Calculated properties

Formula	Case	Functional	Remark	Result
thermal atomic layer deposition of Pt on Pt(111) from PtF6 and Zn(C2H5)2, with PtF6 dosed first	doses: 10 Pa for 2 s then 100 Pa for 10 s, with 5 s purges	a mean-field microkinetic model on optB88-vdW//rev-vdW-DF2 (worse than guessing on published processes)	this model missed its lab check; saturation is unsure, as dense layers rebuild the surface; no growth of Pt, with solid C favoured; that may be false, as this functional puts deposition too far uphill	net areal density of Pt atoms added per cycle at 100 °C 0.00 atoms/nm²; net areal density of Pt atoms added per cycle at 200 °C 0.00 atoms/nm²
PtSi thermal ALD (Pt(PF3)4 → SiH4 pulse sequence) on PtSi(011) (Si-terminated, b < a < c)	doses: 10 Pa for 2 s then 100 Pa for 10 s, with 5 s purges	a mean-field microkinetic model on RPBE//rev-vdW-DF2 (worse than guessing on published processes)	this model missed its lab check; growth from the precursor alone may be false; its growth probably isn't truly self-limited; saturation is unsure, as dense layers rebuild the surface; no growth of PtSi; that may be false, as this functional puts deposition too far uphill	net areal density of Pt atoms added per cycle at 100 °C 0.00 atoms/nm²; net areal density of Si atoms added per cycle at 100 °C 0.00 atoms/nm²; net areal density of Pt atoms added per cycle at 200 °C 0.00 atoms/nm²; net areal density of Si atoms added per cycle at 200 °C 0.00 atoms/nm²; net areal density of Pt atoms added per cycle at 300 °C 0.00 atoms/nm²; net areal density of Si atoms added per cycle at 300 °C 0.00 atoms/nm²